Computed values

PET-OMat-S (machine-learned potential) run on ordered ZnGeAs0.5P1.5 (C2, No. 5) finished: compression modulus = 69 GPa
PBE+U run on CuO (P4_2/mmc, No. 131) finished: density of electronic states g(E) within roughly 0.4 eV on either side of the Fermi level = 0.515 states/eV per atom
PET-OMat-S+D3(BJ) (machine-learned potential) run on InScYN3 (P3m1, No. 156), mercury at the indium position (HgIn), 1 of 4 replaced finished: substitutional energy = 3.0 eV
PBEsol run on PtPdSi2 (Pmc2_1, No. 26) finished: formation energy per atom = -0.7 eV/atom